amorphous InGaZnO4 of low density (4.75 g/cm³), O atom (bonded to 2 In and 2 Zn; 3.68 Å from the defect) at an O vacancy holding one H (charge +1; as H on metal; the missing O was bonded to 2 In, 1 Ga and 1 Zn; nearest metals Zn at 2.1 Å, Ga at 2.2 Å, In at 2.6 Å, In at 2.7 Å and Ga at 3.3 Å) by HSE06 on r²SCAN geometries (remark: such values missed their lab check; a learned potential made the glass) → C_Q(¹⁷O) 2.49 MHz